First-principles data

When TaNiAl2 in I-4m2 (+3% uniaxial strain along [110]) is calculated with DFT-LDA (remark: doubtful), the mean lateral strain ε_lat is -0.814 %.